Calculated properties

With DFT-r2SCAN, we obtain for Sc₄IrPd₂ (R3̄m) a colour CIELAB (L*) of 74, a colour CIELAB (a*) of -1, a colour CIELAB (b*) of 7 and a colour CIELAB (C*) of 7.
Calculations on LaIrGeSi₂ (I4mm) with DFT-r2SCAN yield an interband ε2 (0.5 eV) of 27, an interband ε2 (0.75 eV) of 30, an interband ε2 (1 eV) of 34, an interband ε2 (1.25 eV) of 21, an interband ε2 (1.5 eV) of 31 and an interband ε2 (2 eV) of 20.
Calculations on monticellite (calcium magnesium orthosilicate) (Pnma) with DFT-r2SCAN yield an electron effective mass of 0.48 electron masses.
Calculations on Hf₃In (Pm3̄m) with DFT-r2SCAN yield a states at Fermi level with spin-orbit coupling of 0.75 per eV per atom.